H-terminated Si(111) with one H per top-layer Si atom, etch step (*Si)2SiF2 + HF(g) + NH3(g) → (*Si)SiF3 + *SiH + NH3(g) (HF breaking the Si-Si back bond, with NH3 as the proton's relay; once the site has reacted with 1 HF), 1.15 nm² cell by transition-state theory on HSE06-D3(BJ)//r2SCAN+rVV10 (remark: r2SCAN+rVV10 missed its lab check on barriers) => log10 of the rate constant of crossing the barrier in s⁻¹ (from an intermediate, 25 °C) 1.7, log10 of the rate constant of crossing the barrier in s⁻¹ (from an intermediate, 250 °C) 6.7, log10 of the rate constant of crossing the barrier in s⁻¹ (from an intermediate, 600 °C) 9.5
silanol-terminated SiO2(101) in the α-cristobalite structure, α_OH = 4.9 OH/nm² (single silanols only), reaction O-Zr(NMe2)3* → O-ZrH(NMe2)2* + MeN=CH2 (β-hydride elimination; following O-H* + Zr(NMe2)4 → O-Zr(NMe2)3* + HNMe2; the grafted Zr is bonded to one O and one OH of the surface), 1.63 nm² cell by transition-state theory on ωB97M-V//r2SCAN+rVV10 (remark: not checked against measurements; the products lie above the transition state) => log10 of the rate constant of crossing the barrier in s⁻¹ (100 °C) -8.9, log10 of the rate constant of crossing the barrier in s⁻¹ (200 °C) -4.4, log10 of the rate constant of crossing the barrier in s⁻¹ (300 °C) -1.5, log10 of the rate constant of crossing the barrier in s⁻¹ (400 °C) 0.6